Simulation summary

Calculations on Rb2K2AuBr2Cl in #10 with PET-OMat-S (machine-learned potential) yield a volume of 39.8 Å³/atom. With HSE06+D3(BJ), we obtain for CF4 in C2/c a calculated smallest direct gap of 11.65 eV. With r²SCAN, we obtain for Ti3AuIn2 in #123 (-1.5% biaxial strain in the (001) plane) (remark: doubtful) an energy relative to the unstrained cell of 4.617 meV/atom. Calculations on Mg4Pd3Cu in #69 with optPBE-vdW yield a density of states within about 0.4 eV of the Fermi level of 0.348 states/eV per atom. With PBEsol, we obtain for Cs6TeSO8F2 in #216 (-3% biaxial strain in the (111) plane) a volume of 23.3 Å³/atom. With MACE-MPA-0 (machine-learned potential), we obtain for V2CrRu9 in #123 an elastic constant C44 of 158.8 GPa, a Poisson's ratio (Hill average) of 0.299, a longitudinal speed of sound in a polycrystal of 6.306 km/s, a transverse speed of sound in a polycrystal of 3.379 km/s and an elastic Debye temperature of 469.1 K. Calculations on Sc4Se3Te3 in R-3m (-0.75% biaxial strain in the (0001) plane) with SevenNet-0+D3(BJ) (machine-learned potential) yield a volume of 25.2 Å³/atom. Calculations on HfFe4Ag in F-43m with HSE06 yield a net moment of 1.67 μB/atom. Calculations on Cs2SnBr4I2 in #139 with BEEF-vdW yield a lowest optical phonon at the zone centre (negative if imaginary) of 16.00 cm⁻¹. Calculations on SrNiPdGeSi in #28 with PBEsol yield a density of states within about 0.4 eV of the Fermi level of 0.531 states/eV per atom. With HSE06, we obtain for Na2PtS2 in Immm (-1.6% uniaxial strain along [010]) a calculated smallest direct gap of 2.721 eV, a hole mass (harmonic mean over directions) of 1.030 m_e, an energy relative to the unstrained cell of 1.460 meV/atom and a uniaxial stress, positive in tension of -1.302 GPa. With r²SCAN, we obtain for ScZnGaO4 in R3m (+1.2% biaxial strain in the (0001) plane) a calculated smallest direct gap of 2.924 eV.